First-principles data

[RPBE] lone Co adatom on an Au-doped Co(0001) surface (1/4 of top-layer sites substituted) (remark: the added element's arrangement is assumed): nearest-neighbor Co distance at the saddle point of the minimum-barrier hop = 2.18 Å, transition-state height above the clean surface's topmost atom, for the lowest-barrier hop = 1.44 Å, Bader charge at the transition state of the lowest-barrier hop = 0.30 e, absolute Hirshfeld spin moment of the adatom at the saddle point of the easiest hop = 2.17 Bohr magnetons